DFT results

[HSE06 ΔSCF on r2SCAN+rVV10 geometries] pristine α-Al2O3(0001), surface Al atom (bonded to 3 O, and to Cl of the adsorbate; 0.5 Å above the adsorbate-free surface's top heavy atom) beside reacted Cl2 (split into Cl (on O) and Cl (on Al)), adsorbed at an areal density of 0.73/nm² (remark: its lab check passed, but had no case like this; other products may be lower): Al 2p3/2 binding energy shift relative to the substrate peak = -0.87 eV